Computed values

With r2SCAN, we obtain for the Sc-Pd-Ga compound ScPd₅Ga [P4/mmm] an unsigned quadrupole coupling constant (QCC) of Ga of 6.40 MHz and a highest pure quadrupole resonance frequency of gallium of 3.20 MHz.
With r2SCAN, we obtain for the Ba-Mg-Au compound Ba₃Mg₂Au₄ [C2/m] a 44 component of the elastic stiffness tensor in Voigt notation of 11.7 GPa, a 55 component of the elastic stiffness tensor in Voigt notation of 13.9 GPa, a 66 component of the elastic stiffness tensor in Voigt notation of 19.8 GPa, a 15 component of the elastic stiffness tensor in Voigt notation of 5.3 GPa, a 25 component of the elastic stiffness tensor in Voigt notation of -0.5 GPa and a 35 component of the elastic stiffness tensor in Voigt notation of 1.0 GPa.
Calculations on the Zr-Al compound Zr₄Al₃ [P6/mmm] with r2SCAN yield a principal EFG component Vzz at the Al site of -1.52 ×10²¹ V/m², an EFG asymmetry parameter η at the Al site of 0.99, an unsigned quadrupole coupling constant (QCC) of Al of 5.40 MHz and a highest pure quadrupole resonance frequency of aluminum of 1.43 MHz.
With r2SCAN+rVV10, we obtain for LaFeP (lanthanum iron phosphide) [P4/nmm] a 400–700 nm absorption cross section per volume of a sphere in water in the small-particle limit of 19 μm²/μm³ and a 700–1350 nm absorption cross section per volume of a sphere in water in the small-particle limit of 4.0 μm²/μm³.